* PtNiGeSi (P21), (100) surface, 9.7 Å film: DFT-PBE mean nearest-neighbor separation 2.410 angstrom, geometric slab thickness excluding atomic radii 8.325 angstrom, shortest nearest-neighbor distance 2.354 angstrom
* ThNi₂ (Fd3̄m, cubic), neutral interstitial B atom, 24-atom supercell: DFT-r2SCAN maximum displacement of a host atom from its unrelaxed position 0.388 angstrom
* TiNbO₄(0 1 0) surface (Cmmm, orthorhombic), thickness t = 6.8 Å: vdW-DF-C09 electronic density of states near the Fermi level (within about 0.2 eV) 0.691 states/eV per atom
* AuS (P63mc), (10-10) surface, 13.2 Å film: DFT (LDA) electronic density of states near the Fermi level (within about 0.2 eV) 0.686 states/eV per atom
* MgZnTe₂(112̄0) surface (P3m1, trigonal), thickness t = 6.6 Å: HSE06@PBE computed E_g 2.98 eV
* Al₈Te₂Se₃S₃ (Cm, monoclinic), isolated sheet, 1L: SCAN (remark: doubtful) electron affinity 3.76 eV
* 1T-PtSe₂, Cl replacing Se, 1/18 substitution: DFT-PBE (remark: doubtful: it includes the strain energy of another functional's geometry) ΔE_sub 0.38 eV
* B1 MgS(1 1 0) surface, thickness t = 7.3 Å: PBE+D3(BJ) ionization potential (IP) 5.43 eV